DFT results

Q: What does PBEsol give for tetragonal TiCuSn₄ (space group P4/mcc, No. 124)?
A: The average volume per atom is 21 Å^3/atom.

Task: estimate the AM05 result for Hf substituting for Pd (site 1 of 3) in PdSe (space group P42/m) (1 in 16) (remark: doubtful: it includes the strain energy of another functional's geometry).
Answer: substitutional energy -2.3 eV

Task: estimate the OFR2 result for monoclinic ZrMo₃C₂N₂ (space group C2/m, No. 12).
Answer: theoretical band-gap energy 0.0 eV

Task: estimate the PBEsol result for Liᵢ[0] in stannite Cu₂MnGeSe₄ (32-atom cell).
Answer: DOS within ~0.4 eV of E_F 0.226 states/eV per atom, spin polarisation near the Fermi level -7.21 %, net spin magnetization integrated over the cell 18.35 μ_B and highest spin magnetic moment among all atomic sites 3.973 μ_B

Q: What does r2SCAN give for Mg_In in hexagonal Ni₃InSn₂ (space group P6/mmm, No. 191) (1 in 6)?
A: The a-axis length is 5.276 Å, the c-axis lattice parameter is 4.218 Å, the average nearest-neighbor distance at the 6-coordinate dopant site is 2.646 Å and the atomic volume change ΔΩ/Ω_0 is -0.308 %.

Q: What does rigid-ion Morse (force field) give for orthorhombic Li₂ZrO₃ (space group Cmmm, No. 65)?
A: The average volume per atom is 11 Å^3/atom.

Task: estimate the r2SCAN result for monoclinic MgIn₂ (space group Cm, No. 8).
Answer: a-axis length 11.62 Å, cell parameter along the b axis 3.417 Å, c-axis lattice parameter 7.631 Å, density ρ 5.774 g/cc, mean distance to the closest neighbouring atom 3.119 Å and β (conventional cell) 105.4 °

Q: What does PBEsol give for Mn_Fe in cubic V₃Fe (space group Pm-3n, No. 223) (1 in 8)?
A: The DOS within ~0.4 eV of E_F is 0.862 states/eV per atom.

Q: What does r2SCAN give for the (110) surface of SrMoF6 (space group I4/m) (4.3 Å film)?
A: The net magnetization is 0.2 μB/atom.

Q: What does PBEsol give for a (10-10)-oriented surface of hexagonal Ba₂Mg₆Sn₃ (space group P-62m, No. 189) (22.7 Å film)?
A: The DOS within ~0.2 eV of E_F is 0.375 states/eV per atom.

Q: What does HSE06+D3 give for monoclinic NaTaBr₆ (space group C2/m, No. 12)?
A: The mean layer spacing is 5.784 Å.

Q: What does SOGGA give for a (001)-oriented surface of orthorhombic YNiGa₂ (space group Cmcm, No. 63) (6.6 Å film) (remark: doubtful: it includes the strain energy of another functional's geometry)?
A: The γ_surf is 1.8 J m⁻².